First-principles data

| formula | space group | method | remark | result |
|---|---|---|---|---|
| Mg-Pd-Cu compound MgPd2Cu | P4/mmm, No. 123 | r2SCAN | metallic, and in good metals electrons carry most of the heat | electronic heat conductivity λ_e at room temperature by the Wiedemann–Franz–Lorenz law 180 W/m-K; Pugh ratio (K/G) 2.98; longitudinal elastic wave velocity (v_l) 4.72 km s⁻¹; v_t 2.28 km s⁻¹; average sound speed v_avg 2.56 km s⁻¹; Debye temperature θ_D 315 K; κ_L,min 0.88 W/m-K |
| ZnIn2SeS3 | P2/m, No. 10 | r²SCAN+rVV10 | - | B 40.9 GPa |